SnGe12Si4 (space group Fd-3m); HSE06; ΔH_f: 0.07 eV per atom
Ba₂NiIrO₆ (space group P3m1); r²SCAN+U; ΔH_f: -1.98 eV per atom
Ti₂Nb₂Re₂HgBi (space group Pmma); r²SCAN; ΔH_f: -0.23 eV per atom
W₂MoAu₂Si₅ (space group Pmmn); r²SCAN; ΔH_f: -0.26 eV per atom
ordered Ga₀.₅Al₀.₅As (space group P6₃mc); HSE06; ΔH_f: -0.53 eV per atom
RbLi₄AsI₂ (space group P4/mmm); r²SCAN+rVV10; ΔH_f: -1.16 eV per atom
Al₃SbTe₃ (space group C222₁); r²SCAN+rVV10; ΔH_f: -0.44 eV per atom
CsBa₃La₄Au₁₂Zn₄ (space group P6/mmm); r²SCAN; ΔH_f: -0.71 eV per atom
MgPa₂O₆ (space group P3̄1m); r²SCAN; ΔH_f: -3.42 eV per atom
Zn15PtTe16 (space group I-42m); r²SCAN+rVV10; ΔH_f: -0.47 eV per atom
Bi₃SbS₆ (space group P2₁/m); r²SCAN+rVV10; ΔH_f: -0.40 eV per atom
LiCu₂Al (space group Fm3̄m); r²SCAN; ΔH_f: -0.21 eV per atom